Relaxed structures from a DFT study of Ru(dmbd)(CO)3 adsorbed on Al-terminated RuAl(100) precovered with 1.9 CH3CH(CH2)CH3 per nm²

They can include metastable forms and reference structures, such as a clean host or a free molecule. Learned potentials proposed many of the starting structures, and made any amorphous part.

A slab (Al72C21H37O3Ru55), relaxed in rev-vdW-DF2 with the first 72 atoms held:
188
Lattice="12.6974 0 0 0 12.6974 0 0 0 30" pbc="T T F"
Al 0 0 6
Al 4.233 0 6
Al 8.465 0 6
Al 2.116 2.116 6
Al 6.349 2.116 6
Al 10.581 2.116 6
Al 0 4.233 6
Al 4.233 4.233 6
Al 8.465 4.233 6
Al 2.116 6.349 6
Al 6.349 6.349 6
Al 10.581 6.349 6
Al 0 8.465 6
Al 4.233 8.465 6
Al 8.465 8.465 6
Al 2.116 10.581 6
Al 6.349 10.581 6
Al 10.581 10.581 6
Ru 2.116 0 7.496
Ru 6.349 0 7.496
Ru 10.581 0 7.496
Ru 0 2.116 7.496
Ru 4.233 2.116 7.496
Ru 8.465 2.116 7.496
Ru 2.116 4.233 7.496
Ru 6.349 4.233 7.496
Ru 10.581 4.233 7.496
Ru 0 6.349 7.496
Ru 4.233 6.349 7.496
Ru 8.465 6.349 7.496
Ru 2.116 8.465 7.496
Ru 6.349 8.465 7.496
Ru 10.581 8.465 7.496
Ru 0 10.581 7.496
Ru 4.233 10.581 7.496
Ru 8.465 10.581 7.496
Al 0 0 8.993
Al 4.233 0 8.993
Al 8.465 0 8.993
Al 2.116 2.116 8.993
Al 6.349 2.116 8.993
Al 10.581 2.116 8.993
Al 0 4.233 8.993
Al 4.233 4.233 8.993
Al 8.465 4.233 8.993
Al 2.116 6.349 8.993
Al 6.349 6.349 8.993
Al 10.581 6.349 8.993
Al 0 8.465 8.993
Al 4.233 8.465 8.993
Al 8.465 8.465 8.993
Al 2.116 10.581 8.993
Al 6.349 10.581 8.993
Al 10.581 10.581 8.993
Ru 2.116 0 10.489
Ru 6.349 0 10.489
Ru 10.581 0 10.489
Ru 0 2.116 10.489
Ru 4.233 2.116 10.489
Ru 8.465 2.116 10.489
Ru 2.116 4.233 10.489
Ru 6.349 4.233 10.489
Ru 10.581 4.233 10.489
Ru 0 6.349 10.489
Ru 4.233 6.349 10.489
Ru 8.465 6.349 10.489
Ru 2.116 8.465 10.489
Ru 6.349 8.465 10.489
Ru 10.581 8.465 10.489
Ru 0 10.581 10.489
Ru 4.233 10.581 10.489
Ru 8.465 10.581 10.489
Al 4.243 0.008 11.965
Al 8.46 0.007 11.973
Al 2.133 2.128 11.957
Al 6.353 2.106 11.986
Al 10.564 2.118 11.974
Al 4.235 4.224 11.962
Al 8.464 4.228 11.963
Al 12.692 4.244 11.955
Al 6.347 6.337 11.966
Al 10.591 6.344 11.984
Al 2.108 6.364 11.992
Al 0.003 8.468 11.969
Al 4.224 8.456 11.956
Al 8.468 8.461 11.951
Al 2.11 10.558 11.967
Al 6.353 10.595 11.958
Al 10.584 10.577 11.962
Al 12.684 12.694 11.954
Ru 2.109 12.684 13.441
Ru 10.608 0.007 13.542
Ru 8.453 2.117 13.548
Ru 12.686 2.098 13.482
Ru 6.347 4.191 13.521
Ru 10.576 4.245 13.529
Ru 2.118 4.263 13.503
Ru 4.207 6.349 13.535
Ru 8.491 6.345 13.525
Ru 12.694 6.361 13.543
Ru 10.581 8.436 13.528
Ru 6.349 8.462 13.511
Ru 0.015 10.611 13.513
Ru 4.218 10.592 13.475
Ru 8.464 10.578 13.509
Ru 6.322 0.027 13.572
Ru 4.26 2.081 13.56
Ru 2.115 8.464 13.556
Al 2.107 2.112 14.721
Al 0.005 4.218 14.727
Al 6.347 6.317 14.74
Al 4.226 4.214 14.759
Al 8.463 4.232 14.787
Al 4.233 8.489 14.76
Al 8.469 8.461 14.761
Al 12.695 8.492 14.775
Al 6.32 10.595 14.754
Al 10.598 10.571 14.751
Al 8.471 12.694 14.76
Al 0.071 0.013 14.927
Al 10.579 2.134 14.853
Al 2.111 10.594 14.92
Al 4.19 12.657 14.921
Al 6.365 2.105 15.11
Al 10.598 6.334 15.072
Al 2.1 6.35 15.071
C 2.324 11.866 16.519
O 3.498 12.413 16.66
O 10.994 1.778 16.865
H 8.793 4.832 16.925
H 8.425 0.431 17.044
C 11.895 1.003 17.089
C 6.287 2.224 17.134
C 10.547 6.122 17.095
C 2.003 6.227 17.094
H 3.745 8.383 17.127
H 8.025 7.218 17.232
H 5.268 2.613 17.345
H 11.423 5.488 17.334
H 1.111 5.598 17.29
H 1.244 8.244 17.335
H 1.76 2.795 17.543
H 6.975 3.026 17.476
H 2.863 5.639 17.478
H 5.967 0.122 17.553
H 10.744 7.095 17.585
Ru 0.649 0.017 17.713
C 9.286 5.494 17.702
C 12.372 11.095 17.846
C 1.881 7.526 17.904
C 6.52 0.974 18
H 2.943 1.456 17.996
O 11.755 10.119 17.984
C 7.999 0.595 18.057
C 1.925 1.844 18.064
C 8.247 6.548 18.08
C 3.245 8.188 18.098
H 7.298 6.09 18.406
H 8.599 1.408 18.501
H 10.231 3.739 18.578
H 3.17 9.158 18.613
H 8.173 12.37 18.633
H 3.917 7.53 18.674
H 12.679 3.434 18.909
C 9.572 4.565 18.884
H 8.628 7.176 18.903
H 3.106 12.436 18.954
H 0.196 6.889 19.134
C 1.106 1.622 19.216
H 8.645 4.13 19.292
C 1.204 7.312 19.263
C 2.116 12.103 19.269
C 5.992 1.16 19.43
H 4.922 1.416 19.424
H 2.078 11.076 19.642
C 0.169 2.693 19.699
H 10.076 5.123 19.691
C 1.172 0.328 19.838
H 1.105 8.258 19.823
H 6.529 1.983 19.931
H 1.792 6.611 19.878
H 6.123 0.249 20.037
H 11.901 2.302 20.047
H 0.638 3.23 20.542
H 11.996 0.373 20.955
C 0.309 12.643 21.008
H 0.218 11.551 21.075
H 0.774 0.297 21.945
